First-principles data

Formula  Space group  Functional  Remark  Energy of mixing from Fe3AlSi2 and Fe3GaSi2 in the P4/mmm structure [meV/atom]
GaAlFe$_{6}$Si$_{4}$  I4/mmm  TPSS  doubtful: it includes the strain energy of another functional's geometry  -0.940